Computed values

oP10-chromium tetraboride, (010) slab, d_slab = 10.9 Å / DFT-r2SCAN / mean distance to the nearest neighbour: 1.766 Å / distance between the film's outermost nuclei: 10.07 Å / shortest distance between two atoms: 1.613 Å
Li2TiF6 in P42/mnm, (001) surface, 13.6 Å film / DFT-r2SCAN / mean distance to the nearest neighbour: 1.888 Å / distance between the film's outermost nuclei: 11.57 Å / shortest distance between two atoms: 1.855 Å